With DFT (r2SCAN), we obtain for Pd2Au2Sn5Bi3 [#1] (spin polarisation off) a mass density of 10.08 g/cc, an atomization energy per atom of 3.29 eV per atom and an electronic DOS g(EF) of 0.50 per eV per atom.

Calculations on GdNi3IrB [#191] with DFT (r2SCAN) yield a ΔHf of -0.44 eV per atom.